1. Pb-doped β-Ga2O3 (C2/m, 4.17% of Ga sites substituted, 1.6×10²¹ cm⁻³), periodically repeated neutral dopants, site with 6 O neighbors and point symmetry m, r2SCAN lattice constants of the pristine host, no SOC: TASK on r²SCAN geometries (remark: not checked against measurements; another form is close in energy, and other methods may prefer it) theoretical mean energy of the minority-spin impurity band in the gap (above the valence band edge) 3.25 eV, theoretical bottom of the minority-spin impurity band in the gap (above the valence band edge) 2.92 eV, theoretical top of the minority-spin impurity band in the gap (above the valence band edge) 3.34 eV, filling of the minority-spin impurity band in the gap 0.0 %, share on Pb of the minority-spin impurity band in the gap 40 %, share on Pb's neighbors of the minority-spin impurity band in the gap 48 %
2. MgZnO2 (Pmc21) with Mo replacing 12.5% of the Mg atoms, i.e. 2.6×10²¹ Mo atoms per cm³, ordered alloy, periodic array of neutral dopants, at the undoped r2SCAN lattice, site symmetry 1, no spin-orbit coupling: LAK on r²SCAN geometries (remark: not checked against measurements; the host is distorted throughout the cell; another form is close in energy, and other methods may prefer it) theoretical mean energy of the minority-spin impurity band in the gap (above the valence band edge) 2.39 eV, theoretical bottom of the minority-spin impurity band in the gap (above the valence band edge) 1.96 eV, theoretical top of the minority-spin impurity band in the gap (above the valence band edge) 2.55 eV, filling of the minority-spin impurity band in the gap 100 %, share on Mo of the minority-spin impurity band in the gap 26 %, share on Mo's neighbors of the minority-spin impurity band in the gap 16 %
3. rhombohedral InGaZnO4 (R3m) with Te substituting for 11.1% of the Ga (1.4×10²¹ dopants per cm³), Ga and Zn on separate crystal planes, periodically arranged neutral dopants, cell fixed to the undoped r2SCAN one, site point group m, spin-orbit interaction omitted: TASK on r²SCAN geometries (remark: not checked against measurements; another form is close in energy, and other methods may prefer it) theoretical mean energy of the minority-spin impurity band in the gap (above the valence band edge) 0.56 eV, theoretical bottom of the minority-spin impurity band in the gap (above the valence band edge) 0.33 eV, theoretical top of the minority-spin impurity band in the gap (above the valence band edge) 0.61 eV, filling of the minority-spin impurity band in the gap 100 %, share on Te of the minority-spin impurity band in the gap 24 %, share on Te's neighbors of the minority-spin impurity band in the gap 55 %
4. 2H-MoS2 (P63/mmc) with Sn on 4.17% of the Mo sites (7.7×10²⁰ cm⁻³), bulk layered crystal, periodic array of neutral dopants, at the undoped r2SCAN+rVV10 lattice, site symmetry mm2, no spin-orbit coupling: HSE06 on r²SCAN+rVV10 geometries (remark: not checked against measurements; another form is close in energy, and other methods may prefer it; the valence band edge is ill-defined) theoretical mean energy of the minority-spin impurity band in the gap (above the valence band edge) 0.56 eV, theoretical bottom of the minority-spin impurity band in the gap (above the valence band edge) 0.39 eV, theoretical top of the minority-spin impurity band in the gap (above the valence band edge) 0.75 eV, filling of the minority-spin impurity band in the gap 0.0 %, share on Sn of the minority-spin impurity band in the gap 3 %, share on Sn's neighbors of the minority-spin impurity band in the gap 7 %